First-principles data

orthorhombic YbSi [Cmcm], uniaxial strain ε = -0.8% along [100] / GGA-PBEsol / density of states N(E) averaged over approximately E_F ± 0.2 eV 0.414 states/eV per atom / average band velocity magnitude at E_F 3.847 10⁵ m/s / energy difference ΔE with respect to the unstrained lattice 0.403 meV/atom / uniaxial stress σ (positive in tension) -0.682 GPa
trigonal VWS3Se [P3m1] / PBE+D3(BJ) / density of states N(E) averaged over approximately E_F ± 0.2 eV 0.248 states/eV per atom / spin polarisation near the Fermi level -29.62 % / maximum atom-resolved spin moment 0.654 μ_B
tetragonal IrLaKO4 [I4mm] / r²SCAN / density of states N(E) averaged over approximately E_F ± 0.2 eV 0.517 states/eV per atom
OsFeSb3As [Pm], +3% uniaxial strain along [010], other dimensions held / r²SCAN / density of states N(E) averaged over approximately E_F ± 0.2 eV 0.189 states/eV per atom
tetragonal Pd5B [I4/mmm], uniaxial strain ε = +1.2% along [110] / GGA-PBE / density of states N(E) averaged over approximately E_F ± 0.2 eV 0.709 states/eV per atom / energy difference ΔE with respect to the unstrained lattice 0.987 meV/atom / uniaxial stress σ (positive in tension) 1.973 GPa
hexagonal MoPBr [P-6m2] / WC / density of states N(E) averaged over approximately E_F ± 0.2 eV 1.067 states/eV per atom
orthorhombic AlPtCoTi [Pmmm] / GGA-PBEsol / density of states N(E) averaged over approximately E_F ± 0.2 eV 0.750 states/eV per atom / average band velocity magnitude at E_F 3.105 10⁵ m/s / spin polarisation near the Fermi level 30.63 % / maximum atom-resolved spin moment 0.722 μ_B
delta-titanium mononitride / LDA / density of states N(E) averaged over approximately E_F ± 0.2 eV 0.387 states/eV per atom / average band velocity magnitude at E_F 7.546 10⁵ m/s
hexagonal VAlS4 [P-6m2], lattice parameters set to CrVS4 values / LDA / density of states N(E) averaged over approximately E_F ± 0.2 eV 0.673 states/eV per atom / spin polarisation near the Fermi level -2.37 % / maximum atom-resolved spin moment 0.131 μ_B
orthorhombic TiTaSi2 [Pmmm], lattice parameters set to ZrTiSi2 values / r²SCAN / density of states N(E) averaged over approximately E_F ± 0.2 eV 0.612 states/eV per atom / average band velocity magnitude at E_F 4.798 10⁵ m/s
rhombohedral NiCoMo2Si2 [R-3m], ε_biax = -1% in the (0001) plane / optB88-vdW / density of states N(E) averaged over approximately E_F ± 0.2 eV 0.681 states/eV per atom
tetragonal AlNaSi [P4/nmm], ε_biax = -1% in the (110) plane / LDA / density of states N(E) averaged over approximately E_F ± 0.2 eV 0.140 states/eV per atom / energy difference ΔE with respect to the unstrained lattice 0.908 meV/atom / average in-plane stress (tensile positive) -0.766 GPa
tetragonal In3PSb2 [I4/mmm], uniaxial strain ε = +0.8% along [100] / r²SCAN / density of states N(E) averaged over approximately E_F ± 0.2 eV 0.554 states/eV per atom / energy difference ΔE with respect to the unstrained lattice 0.348 meV/atom / uniaxial stress σ (positive in tension) 0.500 GPa
orthorhombic hafnium digermanide (HfGe2) [Cmcm], ε_biax = -0.5% in the (001) plane / LAK / density of states N(E) averaged over approximately E_F ± 0.2 eV 0.262 states/eV per atom
δ-tungsten mononitride, ε_biax = -1.6% in the (0001) plane / GGA-PBEsol / density of states N(E) averaged over approximately E_F ± 0.2 eV 0.495 states/eV per atom / average band velocity magnitude at E_F 7.442 10⁵ m/s / energy difference ΔE with respect to the unstrained lattice 12.71 meV/atom / average in-plane stress (tensile positive) -12.49 GPa
trigonal HgCuO2 [P3m1] / GGA-PBEsol / density of states N(E) averaged over approximately E_F ± 0.2 eV 0.757 states/eV per atom / average band velocity magnitude at E_F 1.988 10⁵ m/s
CsCl-type HgLi [Pm-3m] / r²SCAN+D3(BJ) / density of states N(E) averaged over approximately E_F ± 0.2 eV 0.280 states/eV per atom / average band velocity magnitude at E_F 12.83 10⁵ m/s / Hill shear modulus 22.25 GPa / Hill Young's modulus E_H 56.53 GPa / stiffness matrix element C11 56.85 GPa / stiffness matrix element C12 33.13 GPa
GaSbTe3, two-dimensional structure / LDA / density of states N(E) averaged over approximately E_F ± 0.2 eV 0.361 states/eV per atom
HfTe2 [P-3m1] / LDA / density of states N(E) averaged over approximately E_F ± 0.2 eV 0.293 states/eV per atom
rhombohedral ordered Sn0.25Si0.25Ge0.5 [R3m], ε_biax = +1% in the (0001) plane / GGA-PBE / density of states N(E) averaged over approximately E_F ± 0.2 eV 0.055 states/eV per atom / energy difference ΔE with respect to the unstrained lattice 1.900 meV/atom / average in-plane stress (tensile positive) 1.266 GPa
HfMoN2 [P-6m2] / r²SCAN / density of states N(E) averaged over approximately E_F ± 0.2 eV 0.549 states/eV per atom / average band velocity magnitude at E_F 2.645 10⁵ m/s
orthorhombic selenium (Se) [Pmma] / LDA / density of states N(E) averaged over approximately E_F ± 0.2 eV 0.460 states/eV per atom
tetragonal Pt2ThGe2 [P4/nmm] / r²SCAN+SOC / density of states N(E) averaged over approximately E_F ± 0.2 eV 0.363 states/eV per atom
RuNi6Al [P4/mmm], +1.6% uniaxial strain along [110] / LAK / density of states N(E) averaged over approximately E_F ± 0.2 eV 0.468 states/eV per atom / spin polarisation near the Fermi level -42.91 % / maximum atom-resolved spin moment 1.868 μ_B